Calculations on tetragonal Ga7Ca2Ge (P-4m2) with r2SCAN, with independent particles yield an imaginary part of the film's refractive index at 193 nm of 2.31 and a film n at 193 nm of 0.69.
Calculations on Rb2HfO3 (Pnma) with Slack's formula on r2SCAN's elastic constants yield a lattice thermal conductivity estimated with the Slack equation at 300 K of 0.8 W m-1 K-1.
Calculations on the (511) surface of pyrite-type zinc diselenide with r²SCAN yield a surface energy σ of 0.34 J m-2.
With r²SCAN, we obtain for trigonal Zr6N (P-31m) a heat of formation of -0.57 eV per atom.
Calculations on the (111) surface of cubic Au6Ca2Si (Fm-3m) with r²SCAN yield a surface energy σ of 0.66 J m-2.
Calculations on NaCl-type scandium monoselenide with r²SCAN yield a √⟨v_F²⟩ of 6.86 10⁵ m/s, a plasma energy along the a direction of 6.03 eV, a plasma frequency for light polarized along b of 6.03 eV and an ωp,c of 6.03 eV.
With r2SCAN+U, we obtain for rhombohedral NiSnO3 (nickel(II) stannate) (R-3) a shear modulus of 83 GPa and an E of 216 GPa.
With r²SCAN, we obtain for hexagonal Ni6ErSi4 (P-6m2) a heat of formation of -0.69 eV per atom.
Calculations on orthorhombic SnPd3Sc (Cmcm) with Meep, on r2SCAN yield a wire-grid extinction ratio (ER) at λ = 365 nm of 31.1 dB and a 365 nm transmittance as a wire-grid polarizer of 65 %.
Calculations on orthorhombic SnGe2O6 (Pbcn) with r²SCAN yield a mass density of 6.66 g/cm^3 and an atomization energy per atom of 4.92 eV per atom.
With strained cells' stresses (r2SCAN), we obtain for chalcopyrite cadmium germanium diphosphide (I-42d) (temperature: 300, bands: hse06, carriers: holes, doping: 19) a longitudinal modulus M passed to AMSET of 125 GPa.
Calculations on the (2-1-13) surface of Sc8TiN6 (R-3) with r²SCAN yield a surface energy σ of 1.64 J m-2.